First-principles data

At the HSE06-D3(BJ)//r2SCAN+rVV10 level, the reaction O-H* + acetone → O-(acetone·H)* on amorphous HfO2 with 6.7 OH/nm² (1.19 nm² of surface per supercell) (remark: r2SCAN+rVV10 missed its lab check on barriers; a lower path may exist; one patch of a glass that a learned potential made) shows an activation barrier from the adsorbed state of 1.05 eV and an apparent activation energy relative to the separated reactants of -0.03 eV.